First-principles data

- reaction HCOOH* + O* → HCOO* + OH* on the Ru(10-15) surface: rev-vdW-DF2 (remark: this method missed its lab check; the barrier may be too low, as DFT didn't follow the whole path) transition-state energy relative to the separately adsorbed reactants 0.40 eV